{"compound": "amorphous Al2O3 with 7.2 F per nm²", "system": "reaction F* + Hf(MeCp)2Me(OMe) → OMe* + Hf(MeCp)2MeF (Hf(MeCp)2Me(OMe) = methoxo(methyl)bis(methylcyclopentadienyl)hafnium), 2.22 nm² cell", "method": "r2SCAN+rVV10", "remark": "one patch of a glass that a learned potential made; the slab has a lower form", "O-Al distance of the bond formed in the reaction, in the product geometry [Å]": 1.69}